Calculated properties

Task: estimate the DFT-HSE06 result for Br substituting for S (next to 1 Hf) in Ba2HfOS3 (space group Immm) (1 in 15).
Answer: theoretical max. energy gap near E$_F$ 2.688 eV and theoretical HOMO-LUMO gap 0.000 eV

Q: What does PBEsol0+SOC give for Bi2InO4F (space group C2/m)?
A: The theoretical max. energy gap near E$_F$ is 3.848 eV and the theoretical HOMO-LUMO gap is 3.848 eV.